Calculated properties

r2SCAN+rVV10 predicts that TeSe in Cmcm, #63 has a formation energy of 0.11 eV per atom.

r2SCAN+rVV10 predicts that Sn4SbTe2Se in P2/m, #10 has a states at the Fermi level per eV per atom of its element (Se 4p) of 0.21.

r2SCAN+rVV10 gives C5H9NO6P2S in P-1 an electron effective mass of 13.00 electron masses.

r²SCAN gives La6Pt2AuN in P21/c, #14 a magnetisation of 0.042 T and a spin polarisation at Fermi level of -5 %.

r²SCAN gives Sm5Ge3C in P63/mcm, #193 a permittivity at 633 nm (ε1) of 8.5 and a permittivity at 633 nm (ε2) of 14.

r²SCAN predicts that L10 NiCu has a log moment slope with log volume of 2.05 and a hydrostatic bulk modulus of 192 GPa.

r²SCAN predicts that Sr5Ag5Zn2 in C2/m, #12 has a formation energy of -0.24 eV per atom.

HSE06 predicts that AgCd2PuO6 in R3, #146 has a calculated least direct gap of 1.91 eV.